Calculated properties

We ran LDA on polar orthorhombic (Pca21) Hf0.5Zr0.5O2 with Nb on 6.25% of the cation sites and N on 3.12% of the anion sites (stress-free, one quasi-random Hf15Zr15Nb2O62N2 cell, single domain, axis 1 the long one and 3 along the polarization as counted from fluorite) (remark: not checked against measurements) and found that its second-order elastic constant C44 is 90 GPa, its second-order elastic constant C55 is 96 GPa and its second-order elastic constant C66 is 135 GPa.
When ZrO2 in the polar orthorhombic Pca2_1 structure with Y replacing 12.5% and Ge replacing 6.25% of the cations, charge-balanced by vacancies on 3.12% of the O sites (stress-free, one quasi-random Zr26Y4Ge2O62 cell, single domain, axis 1 the long one and 3 along the polarization as counted from fluorite) is calculated with HSE06 (remark: not checked against measurements; the polar phase is strongly distorted), the second-order elastic constant C44 is 58 GPa, the second-order elastic constant C55 is 56 GPa and the second-order elastic constant C66 is 84 GPa.
When orthorhombic Pca2₁ HfO2 ((001) film at -1% biaxial strain, single domain, axis 1 the long one and 3 along the polarization as counted from fluorite) is calculated with LDA (remark: not checked against measurements), the second-order elastic constant C44 is 98 GPa, the second-order elastic constant C55 is 108 GPa and the second-order elastic constant C66 is 154 GPa.
When Sc-substituted polar orthorhombic ZrO2 with Sc on 6.25% of cation sites, having compensating vacancies on 1.56% and uncompensated vacancies on 1.56% of its O sites (stress-free, one quasi-random Zr30Sc2O62 cell, single domain, axis 1 the long one and 3 along the polarization as counted from fluorite) is calculated with r2SCAN+rVV10 (remark: not checked against measurements), the second-order elastic constant C44 is 79 GPa, the second-order elastic constant C55 is 81 GPa and the second-order elastic constant C66 is 111 GPa.
When polar orthorhombic (Pca21) HfO2 with Ta on 6.25% of the cation sites and N on 3.12% of the anion sites (stress-free, one quasi-random Hf30Ta2O62N2 cell, single domain, axis 1 the long one and 3 along the polarization as counted from fluorite) is calculated with r2SCAN (remark: not checked against measurements), the second-order elastic constant C44 is 97 GPa, the second-order elastic constant C55 is 92 GPa and the second-order elastic constant C66 is 134 GPa.
When ZrO2:(Y,Nb) in the polar Pca2₁ phase, on 12.5% and 12.5% of cation sites respectively (stress-free, one quasi-random Zr24Y4Nb4O64 cell, single domain, axis 1 the long one and 3 along the polarization as counted from fluorite) is calculated with HSE06 (remark: not checked against measurements), the second-order elastic constant C44 is 80 GPa, the second-order elastic constant C55 is 60 GPa and the second-order elastic constant C66 is 104 GPa.
When orthorhombic Pca2₁ ZrO2 ((101) film at -2% biaxial strain, single domain, axis 1 the long one and 3 along the polarization as counted from fluorite) is calculated with r2SCAN (remark: not checked against measurements), the second-order elastic constant C44 is 92 GPa, the second-order elastic constant C55 is 92 GPa and the second-order elastic constant C66 is 135 GPa.
We ran PBEsol on polar orthorhombic (Pca21) ZrO2 with La on 6.25% of the cation sites and Nb on 6.25% of the cation sites ((001) film at -2% biaxial strain, one quasi-random Zr28La2Nb2O64 cell, single domain, axis 1 the long one and 3 along the polarization as counted from fluorite) (remark: not checked against measurements) and found that its second-order elastic constant C44 is 77 GPa, its second-order elastic constant C55 is 84 GPa and its second-order elastic constant C66 is 127 GPa.
We ran r2SCAN+rVV10 on Ca-substituted polar orthorhombic ZrO2 with Ca on 3.12% of cation sites and 1.56% of the O sites vacant to compensate it ((001) film at -2% biaxial strain, one quasi-random Zr31CaO63 cell, single domain, axis 1 the long one and 3 along the polarization as counted from fluorite) (remark: not checked against measurements) and found that its second-order elastic constant C44 is 87 GPa, its second-order elastic constant C55 is 91 GPa and its second-order elastic constant C66 is 131 GPa.
We ran LDA on polar orthorhombic (Pca21) HfO2 with Y on 12.5% of the cation sites and compensating vacancies on 3.12% of the O sites ((111) film at 0% biaxial strain, one quasi-random Hf28Y4O62 cell, single domain, axis 1 the long one and 3 along the polarization as counted from fluorite) (remark: not checked against measurements) and found that its second-order elastic constant C44 is 75 GPa, its second-order elastic constant C55 is 66 GPa and its second-order elastic constant C66 is 104 GPa.
We ran PBEsol on Gd-substituted polar orthorhombic Hf0.25Zr0.75O2 with Gd on 12.5% of cation sites and 3.12% of the O sites vacant to compensate it (stress-free, one quasi-random Zr21Hf7Gd4O62 cell, single domain, axis 1 the long one and 3 along the polarization as counted from fluorite) (remark: not checked against measurements; the polar phase is strongly distorted; a more distorted form of the stress-free polar phase is lower; linear only in small strains) and found that its second-order elastic constant C44 is 49 GPa, its second-order elastic constant C55 is 46 GPa and its second-order elastic constant C66 is 60 GPa.
We ran LDA on Mg-substituted polar orthorhombic HfO2 with Mg on 3.12% of cation sites and 1.56% of the O sites vacant to compensate it ((001) film at -3% biaxial strain, one quasi-random Hf31MgO63 cell, single domain, axis 1 the long one and 3 along the polarization as counted from fluorite) (remark: not checked against measurements) and found that its second-order elastic constant C44 is 92 GPa, its second-order elastic constant C55 is 106 GPa and its second-order elastic constant C66 is 152 GPa.
We ran r2SCAN+rVV10 on polar orthorhombic (Pca21) HfO2 with Co on 3.12% of the cation sites and compensating vacancies on 1.56% of the O sites (stress-free, one quasi-random Hf31CoO63 cell, single domain, axis 1 the long one and 3 along the polarization as counted from fluorite) (remark: not checked against measurements) and found that its second-order elastic constant C44 is 91 GPa, its second-order elastic constant C55 is 90 GPa and its second-order elastic constant C66 is 130 GPa.
When HfO2:(Gd,Ta) in the polar Pca2₁ phase, on 3.12% and 3.12% of cation sites respectively (stress-free, one quasi-random Hf30GdTaO64 cell, single domain, axis 1 the long one and 3 along the polarization as counted from fluorite) is calculated with r2SCAN (remark: not checked against measurements), the second-order elastic constant C44 is 95 GPa, the second-order elastic constant C55 is 90 GPa and the second-order elastic constant C66 is 134 GPa.
We ran PBEsol on Zn-substituted polar orthorhombic ZrO2 with Zn on 3.12% of cation sites and 1.56% of the O sites vacant to compensate it ((001) film at 0% biaxial strain, one quasi-random Zr31ZnO63 cell, single domain, axis 1 the long one and 3 along the polarization as counted from fluorite) (remark: not checked against measurements) and found that its second-order elastic constant C44 is 74 GPa, its second-order elastic constant C55 is 75 GPa and its second-order elastic constant C66 is 108 GPa.
When polar orthorhombic (Pca21) HfO2 with Ce on 12.5% of the cation sites (stress-free, one quasi-random Hf28Ce4O64 cell, single domain, axis 1 the long one and 3 along the polarization as counted from fluorite) is calculated with PBEsol (remark: not checked against measurements), the second-order elastic constant C44 is 84 GPa, the second-order elastic constant C55 is 81 GPa and the second-order elastic constant C66 is 116 GPa.